Formula	Space group	System	Functional	Remark	Electron effective mass m* [mₑ]
monoclinic LaAlNb2O8	P2, No. 3	-	SCAN	doubtful	3.97
rhombohedral Mg2Cd3S3Se2	R3m, No. 160	-	r2SCAN meta-GGA	-	0.19
monoclinic CaMnF6	C2/m, No. 12	-	r2SCAN+rVV10	doubtful	2.64
trigonal Al2InSi3C3N3	P31m, No. 157	-	HSE06 hybrid DFT	-	0.36
orthorhombic MgTa2Se4	Pnnm, No. 58	-	DFT (PBEsol)	-	0.50
Mg3ZnTe4	Cm	-	r2SCAN meta-GGA	-	0.21
YLuCl2Br4	C2	-	r2SCAN+D3(BJ)	doubtful	1.29
orthorhombic MgHg2Te3	Cmc21, No. 36	-	DFT-LDA	doubtful: the gap is so narrow that the bands may be inverted	0.02
triclinic ZnPS3	P-1, No. 2	two-dimensional (2D) nanosheet, 2-layer	HSE06+D3	doubtful	0.63
monoclinic Ir2P3N	P21, No. 4	-	DFT (PBEsol)	-	1.43
monoclinic FeNb2S6	Cm, No. 8	-	rVV10	doubtful	0.54
tetragonal Mg2CuInS4	I-42m, No. 121	-	EV93	-	0.27